Calculated properties

reactant complex of the gas-phase oxidative addition Ru(CH3)Cp(CO) + Si2H6 → Ru(SiH3)2(CH3)Cp(CO), multiplicity: singlet / ωB97X-D3(BJ) / ΔS(298 K, 1 bar) relative to separated reactants: -183.8 J/(mol K) / d(Ru–H) of the additional bond between the reactants: 1.60 angstrom / Mayer bond order for the additional inter-reactant Ru-H bond: 0.62 / total Hirshfeld charge of the reactant 1 fragment: 0.17 e
the reactant complex of the gas-phase oxidative addition Ru(Me-amd)2(CO) + NH3 → RuH(Me-amd)2(NH2)(CO), singlet; Me-amd: N,N'-dimethylacetamidinate / ωB97X-D3(BJ) / ΔS(298 K, 1 bar) relative to separated reactants: -154.9 J/(mol K) / total Hirshfeld charge of the reactant 1 fragment: -0.21 e
reactant complex of the gas-phase oxidative addition Rh(C2H4)Cp + NH3 → RhH(C2H4)(NH2)Cp, multiplicity: singlet / ωB97X-D3(BJ) / ΔS(298 K, 1 bar) relative to separated reactants: -148.1 J/(mol K) / total Hirshfeld charge of the reactant 1 fragment: -0.22 e
product complex of the gas-phase protolysis Cu(iPr-amd) + HCl → CuCl + HiPr-amd, singlet; HiPr-amd: N,N'-diisopropylacetamidine, iPr-amd: N,N'-diisopropylacetamidinate / ωB97X-D3(BJ) / ΔS(298 K, 1 bar) relative to separated reactants: -147.6 J/(mol K) / total Hirshfeld charge of the reactant 1 fragment: 0.36 e
the reactant complex of the gas-phase ligand exchange IrCl3 + BH3 → IrHCl2 + BH2Cl, triplet / ωB97X-D3(BJ) / ΔS(298 K, 1 bar) relative to separated reactants: -151.7 J/(mol K) / d(Ir–B) of the additional bond between the reactants: 2.09 angstrom / Mayer bond order for the additional inter-reactant Ir-B bond: 0.80 / total Hirshfeld charge of the reactant 1 fragment: -0.01 e / net unpaired spin population on the atoms from the first reactant: 2.00
the reactant complex of the gas-phase reaction Ru(chd)(CO)2 + Si(OH)(OSiH3)3 → RuH(OSi(OSiH3)3)(chd)(CO)2, singlet; second reactant: a molecular model of a lone silanol; surface modeled: silica; chd: 1,3-cyclohexadiene / ωB97X-D3(BJ) / ΔS(298 K, 1 bar) relative to separated reactants: -227.4 J/(mol K) / d(Ru–Si) of the additional bond between the reactants: 2.40 angstrom / Mayer bond order for the additional inter-reactant Ru-Si bond: 0.75 / d(Ru–H) of the additional bond between the reactants: 1.63 angstrom / Mayer bond order for the additional inter-reactant Ru-H bond: 0.57 / total Hirshfeld charge of the reactant 1 fragment: 0.19 e
initial complex of TaI₅ with AlH₃ on the gas-phase ligand-exchange pathway to TaHI₄ + AlH₂I, multiplicity: singlet / ωB97X-D3(BJ) / ΔS(298 K, 1 bar) relative to separated reactants: -126.6 J/(mol K) / total Hirshfeld charge of the reactant 1 fragment: 0.33 e
post-reaction complex of the gas-phase protolysis Rh(CH₂CHCH₂)₃ + HCOOH → Rh(CH₂CHCH₂)₂(HCOO) + CH₃CHCH₂, multiplicity: singlet / ωB97X-D3(BJ) / ΔS(298 K, 1 bar) relative to separated reactants: -135.9 J/(mol K) / total Hirshfeld charge of the reactant 1 fragment: 0.34 e
an intermediate of the gas-phase oxidative addition Co(CO)3 + SiH2Cl2 → CoH(SiHCl2)(CO)3, doublet, with both the old and the new bonds, off the path / ωB97X-D3(BJ) / ΔS(298 K, 1 bar) relative to separated reactants: -163.5 J/(mol K) / total Hirshfeld charge of the reactant 1 fragment: 0.12 e / net unpaired spin population on the atoms from the first reactant: 1.00
encounter complex in the gas-phase protolytic reaction of SiF₄ with N₂H₄ yielding SiF₃NHNH₂ and HF, multiplicity: singlet / ωB97X-D3(BJ) / ΔS(298 K, 1 bar) relative to separated reactants: -150.3 J/(mol K) / total Hirshfeld charge of the reactant 1 fragment: -0.32 e
initial complex of Ga(CH₃)₃ with Zn(C₂H₅)₂ on the gas-phase ligand-exchange pathway to Ga(C₂H₅)(CH₃)₂ + Zn(C₂H₅)(CH₃), multiplicity: singlet / ωB97X-D3(BJ) / ΔS(298 K, 1 bar) relative to separated reactants: -177.3 J/(mol K) / total Hirshfeld charge of the reactant 1 fragment: -0.10 e
pre-reaction complex of the gas-phase oxidative addition MoBr₄ + Si₂H₆ → Mo(SiH₃)₂Br₄, triplet spin state / ωB97X-D3(BJ) / ΔS(298 K, 1 bar) relative to separated reactants: -142.2 J/(mol K) / d(Mo–H) of the additional bond between the reactants: 1.96 angstrom / Mayer bond order for the additional inter-reactant Mo-H bond: 0.25 / total Hirshfeld charge of the reactant 1 fragment: -0.01 e / net unpaired spin population on the atoms from the first reactant: 1.97
initial complex of Al(CH₃)₃ with AlI₃ on the gas-phase ligand-exchange pathway to Al(CH₃)₂I + Al(CH₃)I₂, multiplicity: singlet / ωB97X-D3(BJ) / ΔS(298 K, 1 bar) relative to separated reactants: -147.7 J/(mol K) / total Hirshfeld charge of the reactant 1 fragment: 0.30 e
reactant-side complex (gas-phase ligand exchange, ZrF₄ + SiH₃N(CH₃)₂ → Zr(N(CH₃)₂)F₃ + SiH₃F), multiplicity: singlet / ωB97X-D3(BJ) / ΔS(298 K, 1 bar) relative to separated reactants: -167.1 J/(mol K) / total Hirshfeld charge of the reactant 1 fragment: -0.25 e
product complex of the gas-phase silylation Rh(acac)3 + SiH4 → Rh(SiH3)(acac)2 + Hacac, singlet; Hacac: acetylacetone (enol), acac: acetylacetonate / ωB97X-D3(BJ) / ΔS(298 K, 1 bar) relative to separated reactants: -115.5 J/(mol K) / d(O–H) of the additional bond between the reactants: 1.61 angstrom / Mayer bond order for the additional inter-reactant O-H bond: 0.16 / total Hirshfeld charge of the reactant 1 fragment: -0.08 e
encounter complex in the gas-phase protolytic reaction of TaF₅ with HCl yielding TaClF₄ and HF, multiplicity: singlet / ωB97X-D3(BJ) / ΔS(298 K, 1 bar) relative to separated reactants: -116.4 J/(mol K) / total Hirshfeld charge of the reactant 1 fragment: -0.24 e
reactant-complex minimum on the gas-phase potential energy surface for the protolysis NbCl₅ + HN(CH₃)₂ → Nb(N(CH₃)₂)Cl₄ + HCl, multiplicity: singlet / ωB97X-D3(BJ) / ΔS(298 K, 1 bar) relative to separated reactants: -175.9 J/(mol K) / total Hirshfeld charge of the reactant 1 fragment: -0.19 e
reactant complex of the gas-phase reaction CoCp(CO) + cyclo[NHSiH2NHSiH2] → CoH(cyclo[NSiH2NHSiH2])Cp(CO), triplet; second reactant: a molecular model of a silazane ring of two Si; surface modeled: silicon nitride / ωB97X-D3(BJ) (remark: a structure keeps a stray imaginary mode) / ΔS(298 K, 1 bar) relative to separated reactants: -157.7 J/(mol K)
reactant-side complex (MoO₂Br₂ + Si(OSiH₃)₃ → MoO₂Br + SiBr(OSiH₃)₃, gas phase), doublet; second reactant: a molecular model of an E′ centre, which is a threefold Si with an unpaired electron; surface modeled: silica / ωB97X-D3(BJ) / ΔS(298 K, 1 bar) relative to separated reactants: -215.0 J/(mol K) / d(Mo–O) of the additional bond between the reactants: 2.54 angstrom / Mayer bond order for the additional inter-reactant Mo-O bond: 0.15 / total Hirshfeld charge of the reactant 1 fragment: 0.06 e / net unpaired spin population on the atoms from the first reactant: 0.02
intermediate complex in the ligand exchange WOF₄ + BH₃ → WH(O)F₃ + BH₂F in the gas phase, spin multiplicity 1, containing both the breaking and the forming bonds / ωB97X-D3(BJ) (ωB97X-V for some structures) / ΔS(298 K, 1 bar) relative to separated reactants: -142.1 J/(mol K)
the reactant complex of the gas-phase reaction Al(CH3CH(CH3)O)(CH3)2 + SiH(OSiH3)3 → Al(Si(OSiH3)3)(CH3CH(CH3)O)(CH3) + CH4, singlet; second reactant: a molecular model of a hydride; surface modeled: silica / ωB97X-D3(BJ) / ΔS(298 K, 1 bar) relative to separated reactants: -229.7 J/(mol K) / d(Al–O) of the additional bond between the reactants: 1.89 angstrom / Mayer bond order for the additional inter-reactant Al-O bond: 0.56 / d(O–Si) of the additional bond between the reactants: 1.91 angstrom / Mayer bond order for the additional inter-reactant O-Si bond: 0.58 / total Hirshfeld charge of the reactant 1 fragment: 0.05 e
reactant complex of the gas-phase reaction HfCpCl3 + Si(NH2)3 → HfCpCl2 + SiCl(NH2)3, doublet; second reactant: a molecular model of a K centre, which is a threefold Si with an unpaired electron; surface modeled: silicon nitride / ωB97X-D3(BJ) / ΔS(298 K, 1 bar) relative to separated reactants: -217.1 J/(mol K) / d(Hf–N) of the additional bond between the reactants: 2.39 angstrom / total Hirshfeld charge of the reactant 1 fragment: -0.33 e / net unpaired spin population on the atoms from the first reactant: 0.03
reactant complex of the gas-phase oxidative addition Ru(dmbd)(CO)2 + SiH2Cl2 → RuH(SiHCl2)(dmbd)(CO)2, singlet; dmbd: 2,3-dimethylbutadiene / ωB97X-D3(BJ) / ΔS(298 K, 1 bar) relative to separated reactants: -177.6 J/(mol K) / d(Ru–Cl) of the additional bond between the reactants: 2.55 angstrom / Mayer bond order for the additional inter-reactant Ru-Cl bond: 0.35 / total Hirshfeld charge of the reactant 1 fragment: -0.08 e
reactant complex for gas-phase abstraction from Al(CH₃)₂Cl by OH to give Al(CH₂)(CH₃)Cl and H₂O, spin-1/2 state / ωB97X-D3(BJ) / ΔS(298 K, 1 bar) relative to separated reactants: -123.0 J/(mol K) / d(Al–O) of the additional bond between the reactants: 1.71 angstrom / Mayer bond order for the additional inter-reactant Al-O bond: 1.20 / total Hirshfeld charge of the reactant 1 fragment: 0.25 e / net unpaired spin population on the atoms from the first reactant: 0.97
reactant complex of the gas-phase reaction Ru(chd)(CO)2 + Si(OH)(NH2)3 → RuH(OSi(NH2)3)(chd)(CO)2, singlet; second reactant: a molecular model of a silanol on nitride; surface modeled: silicon nitride; chd: 1,3-cyclohexadiene / ωB97X-D3(BJ) / ΔS(298 K, 1 bar) relative to separated reactants: -204.2 J/(mol K) / d(Ru–N) of the additional bond between the reactants: 2.26 angstrom / Mayer bond order for the additional inter-reactant Ru-N bond: 0.37 / total Hirshfeld charge of the reactant 1 fragment: -0.13 e
intermediate of the gas-phase ligand exchange Ru(dmpd)2 + Al(CH3)3 → Ru(dmpd)(CH3) + Al(dmpd)(CH3)2, singlet, with both the old and the new bonds; dmpd: 2,4-dimethylpentadienyl / ωB97X-D3(BJ) / ΔS(298 K, 1 bar) relative to separated reactants: -197.1 J/(mol K) / d(Ru–Al) of the additional bond between the reactants: 2.51 angstrom / Mayer bond order for the additional inter-reactant Ru-Al bond: 0.35 / total Hirshfeld charge of the reactant 1 fragment: 0.18 e
intermediate complex on the reactant side of the transition state for the gas-phase insertion TaF₅ + SiCl₂ → Ta(SiCl₂F)F₄, multiplicity: singlet / ωB97X-D3(BJ) / ΔS(298 K, 1 bar) relative to separated reactants: -158.6 J/(mol K) / d(Ta–Cl) of the additional bond between the reactants: 2.47 angstrom / Mayer bond order for the additional inter-reactant Ta-Cl bond: 0.66 / total Hirshfeld charge of the reactant 1 fragment: -0.05 e
pre-reactive complex for the silylation reaction ScCl₃ + SiH₂Cl₂ → Sc(SiHCl₂)Cl₂ + HCl in the gas phase, multiplicity: singlet / ωB97X-D3(BJ) / ΔS(298 K, 1 bar) relative to separated reactants: -147.3 J/(mol K) / d(Sc–Cl) of the additional bond between the reactants: 2.57 angstrom / Mayer bond order for the additional inter-reactant Sc-Cl bond: 0.40 / total Hirshfeld charge of the reactant 1 fragment: -0.26 e
reactant-complex minimum on the gas-phase potential energy surface for the protolysis WCl₅ + CH₃CH(CH₃)OH → W(CH₃CH(CH₃)O)Cl₄ + HCl, spin-1/2 state / ωB97X-D3(BJ) / ΔS(298 K, 1 bar) relative to separated reactants: -165.5 J/(mol K) / total Hirshfeld charge of the reactant 1 fragment: -0.27 e / net unpaired spin population on the atoms from the first reactant: 0.98
the reactant complex of the gas-phase protolysis TiBr4 + CH3OH → Ti(CH3O)Br3 + HBr, singlet / ωB97X-D3(BJ) / ΔS(298 K, 1 bar) relative to separated reactants: -140.1 J/(mol K) / total Hirshfeld charge of the reactant 1 fragment: -0.20 e
protonolysis intermediate (IrF₆ + HI → IrF₅I + HF, gas phase), quartet, whose only reacting bonds are the old Ir-F and the new H-F / ωB97X-D3(BJ) / ΔS(298 K, 1 bar) relative to separated reactants: -99.9 J/(mol K) / total Hirshfeld charge of the reactant 1 fragment: -0.29 e / net unpaired spin population on the atoms from the first reactant: 2.07
intermediate in the insertion channel leading to Al(SiHCl₂)(CH₃)₂ in the gas-phase AlH(CH₃)₂ + SiCl₂ reaction, off-path singlet with both the original and the newly formed bonds / ωB97X-D3(BJ) / ΔS(298 K, 1 bar) relative to separated reactants: -168.4 J/(mol K) / d(Al–Cl) of the additional bond between the reactants: 2.27 angstrom / Mayer bond order for the additional inter-reactant Al-Cl bond: 0.65 / total Hirshfeld charge of the reactant 1 fragment: 0.04 e